{"formula": "InAl6Sb3As4", "sg": "C2/m", "case": "at 4 GPa", "xc": "r²SCAN", "lowest Γ-point phonon frequency excluding acoustic modes (imaginary reported as negative) [cm⁻¹]": 50.53}
{"formula": "LaHfNbO6", "sg": "P-31c", "case": "-1% biaxial strain in the (0001) plane", "xc": "r²SCAN", "lowest Γ-point phonon frequency excluding acoustic modes (imaginary reported as negative) [cm⁻¹]": 65.41, "average high-frequency dielectric constant": 4.299, "direction-averaged n(0)": 2.073, "ne − no": -0.163}
{"formula": "PtNi₅Sn₂", "sg": "I4/mmm", "xc": "GGA-PBEsol", "lowest Γ-point phonon frequency excluding acoustic modes (imaginary reported as negative) [cm⁻¹]": 76.89}
{"formula": "Mn2Fe2HfZrSi4", "sg": "C222", "case": "+1.8% shear strain between [010] and [001]", "xc": "r²SCAN", "lowest Γ-point phonon frequency excluding acoustic modes (imaginary reported as negative) [cm⁻¹]": 110.9}